Simulation summary

Calculations on ZrO2 in the tetragonal P42/nmc structure with La replacing 6.25% of the cations and F replacing 3.12% of the anions (stress-free, one quasi-random Zr30La2O62F2 cell) with HSE06 on r2SCAN+rVV10 geometries (remark: not checked against measurements) yield a computed band gap (counting any defect levels) of 5.7 eV.

Calculations on wurtzite-structure AlN containing 8.33 at.% calcium and 8.33 at.% hafnium relative to total cations ((0001) film at +1% biaxial strain, one quasi-random Al40Ca4Hf4N48 cell, uniform polarization reversal through the layered hexagonal structure) with HSE06 on r2SCAN+rVV10 geometries yield a computed band gap (at the transition state) of 2.9 eV.

Calculations on Gd-doped wurtzite GaN with Gd on 33.3% of cation sites ((0001) film at 0% biaxial strain, one quasi-random Ga32Gd16N48 cell, uniform polarization reversal through the layered hexagonal structure) with HSE06 on r2SCAN+rVV10 geometries (remark: 4f levels left out) yield a computed band gap (at the transition state) of 2.4 eV.

Calculations on rock salt Zn0.67Mg0.33O with Y on 12.5% of the cation sites and compensating vacancies on 6.25% of the cation sites (stress-free, one quasi-random Zn23Mg16Y6O48 cell) with r2SCAN (remark: the same calculation in HSE06 missed its lab check) yield a computed band gap (counting any defect levels) of 2.6 eV.

With PBEsol, we obtain for polar orthorhombic (Pca21) ZrO2 with La on 12.5% of the cation sites and Mo on 6.25% of the cation sites (stress-free, one quasi-random Zr26La4Mo2O64 cell) (remark: not checked against measurements) a computed band gap (counting any defect levels) of 1.9 eV.

With HSE06 on r2SCAN+rVV10 geometries, we obtain for polar orthorhombic (Pca21) HfO2 with Lu on 6.25% of the cation sites and compensating vacancies on 1.56% of the O sites ((111) film at 0% biaxial strain, one quasi-random Hf30Lu2O63 cell, uniform polarization reversal with oxygen crossing the cation planes, through Pbcm) a computed band gap (at the transition state) of 4.8 eV.

With HSE06 on r2SCAN+rVV10 geometries, we obtain for a bilayer of SnSSe (Se-Sn-S from the bottom) on HfSe2 in AbC BaC stacking (sites lettered from the bottom, anions in capitals, strained to a common lattice) (remark: not checked against measurements) a computed band gap of 1.1 eV.

With HSE06 on r2SCAN+rVV10 geometries, we obtain for Al0.75Sc0.25N in the flat-layer P6_3/mmc-type hexagonal structure (planarity imposed), cation sites 6.25% occupied by Hf and 2.08% vacant for charge neutrality (clamped to the wurtzite phase's (0001) plane at -1% biaxial strain, one quasi-random Al32Sc12Hf3N48 cell) (remark: this method missed its lab check) a computed band gap (counting any defect levels) of 2.7 eV.

With r2SCAN+rVV10, we obtain for a 180°-twisted CdI2 bilayer with AbC AcB stacking (sites lettered from the bottom, anions in capitals) (remark: not checked against measurements) a computed band gap of 2.8 eV.

Calculations on vacancy-compensated Zn-doped Pca2₁ ZrO2, Zn on 3.12% of cation sites and vacancies on 1.56% of O sites ((111) film at 0% biaxial strain, one quasi-random Zr31ZnO63 cell, uniform polarization reversal through the tetragonal structure) with HSE06 on r2SCAN+rVV10 geometries yield a computed band gap (at the transition state) of 5.3 eV.

Calculations on Pca2₁ HfO2 with 12.5% Ti on the cation sites ((001) film at -2% biaxial strain, one quasi-random Hf28Ti4O64 cell, lowest unconstrained path found for polarization reversal in 32 formula units) with HSE06 on r2SCAN+rVV10 geometries yield a computed band gap (at the transition state) of 4.7 eV.

Calculations on Sr,W-codoped polar orthorhombic Hf0.5Zr0.5O2 (Pca2₁) with 3.12% Sr and 3.12% W on the cation sites (stress-free, one quasi-random Hf15Zr15SrWO64 cell) with HSE06 (remark: not checked against measurements) yield a computed band gap (counting any defect levels) of 4.1 eV.

Calculations on ZrO2 (Pca2₁) (clamped to the polar phase's (101) plane at -3% biaxial strain, in its own lowest orientation) with PBEsol (remark: not checked against measurements) yield a computed band gap of 3.9 eV.

Calculations on a bilayer of HfSSe (S-Hf-Se from the bottom) on ZrS2 in AbC BaC stacking (sites lettered from the bottom, anions in capitals, strained to a common lattice) with HSE06 on r2SCAN+rVV10 geometries (remark: not checked against measurements) yield a computed band gap of 1.2 eV.

With r2SCAN+rVV10, we obtain for the antipolar Pbca phase of Hf0.25Zr0.75O2 with Mg substituted on 3.12% of the cation sites and 1.56% of the O sites vacant for charge compensation (stress-free, one quasi-random Zr24Hf7MgO63 cell) (remark: not checked against measurements) a computed band gap (counting any defect levels) of 4.1 eV.

Calculations on polar orthorhombic (Pca21) Hf0.75Zr0.25O2 with Ga on 6.25% of the cation sites and compensating vacancies on 1.56% of the O sites (stress-free, one quasi-random Hf23Zr7Ga2O63 cell) with HSE06 on r2SCAN+rVV10 geometries (remark: not checked against measurements) yield a computed band gap (counting any defect levels) of 5.2 eV.

Calculations on wurtzite-structure GaN containing 4.17 at.% beryllium and 4.17 at.% germanium relative to total cations (stress-free, one quasi-random Ga44Be2Ge2N48 cell) with HSE06 on r2SCAN+rVV10 geometries (remark: this method missed its lab check) yield a computed band gap (counting any defect levels) of 3.2 eV.

With HSE06 on r2SCAN+rVV10 geometries, we obtain for polar orthorhombic (Pca21) HfO2 with Y on 6.25% of the cation sites and compensating vacancies on 1.56% of the O sites (clamped to the polar phase's (111) plane at +1% biaxial strain, in its own lowest orientation, one quasi-random Hf30Y2O63 cell) (remark: not checked against measurements) a computed band gap (counting any defect levels) of 5.0 eV.

With HSE06 on r2SCAN+rVV10 geometries, we obtain for Nd-doped layered hexagonal GaN (25% of cation sites, layers held flat) (stress-free, one quasi-random Ga36Nd12N48 cell) (remark: this method missed its lab check; 4f levels left out) a computed band gap (counting any defect levels) of 2.0 eV.

Calculations on layered hexagonal (held flat) ZnS with Cd on 4.17% of the cation sites (stress-free, one quasi-random Zn46Cd2S48 cell) with LDA (remark: the same calculation in HSE06 missed its lab check) yield a computed band gap (counting any defect levels) of 1.1 eV.

With HSE06 on r2SCAN+rVV10 geometries, we obtain for perovskite BaTiO3 with 2 substitutional Na_Ba and 1 V_O in 8 formula units (lowest arrangement found, stress-free, space group Pm) (remark: not checked against measurements) a computed band gap of 3.5 eV.

Calculations on Y- and H-doped o-Hf0.5Zr0.5O2 (Pca2₁), Y on 3.12% of cation sites and H on 1.56% of anion sites (stress-free, one quasi-random Zr16Hf15YO63H cell, uniform polarization reversal with the polar and spacer layers swapping roles) with HSE06 on r2SCAN+rVV10 geometries (remark: another path to the same state is lower) yield a computed band gap (at the transition state) of 6.0 eV.

With HSE06, we obtain for Pca2_1 HfO2:Ca with 3.12% Ca on the cation sublattice and 1.56% compensating plus 1.56% uncompensated V_O on the O sublattice (stress-free, one quasi-random Hf31CaO62 cell) (remark: not checked against measurements) a computed band gap (counting any defect levels) of 2.6 eV.

With HSE06 on r2SCAN+rVV10 geometries, we obtain for vacancy-compensated Ga-doped Pca2₁ ZrO2, Ga on 6.25% of cation sites and vacancies on 1.56% of O sites ((111) film at -1% biaxial strain, one quasi-random Zr30Ga2O63 cell, uniform polarization reversal with the polar and spacer layers swapping roles) (remark: the polar phase is strongly distorted) a computed band gap (at the transition state) of 5.2 eV.

Calculations on vacancy-compensated Al-doped Pca2₁ Hf0.75Zr0.25O2, Al on 6.25% of cation sites and vacancies on 1.56% of O sites (stress-free, one quasi-random Hf23Zr7Al2O63 cell) with HSE06 on r2SCAN+rVV10 geometries (remark: not checked against measurements) yield a computed band gap (counting any defect levels) of 5.2 eV.

Calculations on a BP–WSSe bilayer in AbA Ba stacking, with BP on the S face of WSSe (Se-W-S from the bottom) (sites lettered from the bottom, anions in capitals, strained to a common lattice) with rev-vdW-DF2 with spin-orbit coupling (remark: not checked against measurements) yield a computed band gap of 1.0 eV.

With HSE06 on r2SCAN+rVV10 geometries, we obtain for Y,Ta-codoped polar orthorhombic HfO2 (Pca2₁) with 6.25% Y and 6.25% Ta on the cation sites ((001) film at 0% biaxial strain, one quasi-random Hf28Y2Ta2O64 cell, uniform polarization reversal with the polar and spacer layers swapping roles) a computed band gap (at the transition state) of 5.6 eV.

Calculations on Hf0.5Zr0.5O2, orthorhombic Pbca, antipolar, V_O site fraction 1.56%, uncompensated (clamped to the polar phase's (001) plane at 0% biaxial strain, in its own lowest orientation, one quasi-random Hf16Zr16O63 cell) with HSE06 on r2SCAN+rVV10 geometries (remark: not checked against measurements) yield a computed band gap (counting any defect levels) of 2.4 eV.

Calculations on wurtzite-structure AlN containing 16.7 at.% calcium and 16.7 at.% zirconium relative to total cations ((0001) film at +3% biaxial strain, one quasi-random Al32Ca8Zr8N48 cell, lowest unconstrained path found for polarization reversal in 48 formula units) with HSE06 on r2SCAN+rVV10 geometries yield a computed band gap (at the transition state) of 2.9 eV.

Calculations on a bilayer of α-In2Se3-type In2Te3 (fourfold side down) in AbBcA CaAbC stacking (sites lettered from the bottom, anions in capitals) with rev-vdW-DF2 (remark: not checked against measurements; rough, as the gap is nearly or fully closed; a layer's own planes slip at some shifts, so it may keep its form only by symmetry) yield a computed band gap of 0.0 eV.

Calculations on the AbbA BccB-stacked GaSe-type Ga2SeTe bilayer, upper layer Te-Ga-Ga-Se and lower layer Se-Ga-Ga-Te from the bottom (sites lettered from the bottom, anions in capitals) with rev-vdW-DF2 (remark: not checked against measurements) yield a computed band gap of 1.0 eV.

Calculations on monoclinic (P21/c) HfO2 with La on 9.38% of the cation sites and V on 9.38% of the cation sites (stress-free, one quasi-random Hf26La3V3O64 cell) with r2SCAN+rVV10 (remark: not checked against measurements) yield a computed band gap (counting any defect levels) of 2.2 eV.